DFT results

Q: What does r2SCAN give for Cr2 Ta1 [Fd-3m, no. 227]?
A: The K_0 is 260 GPa.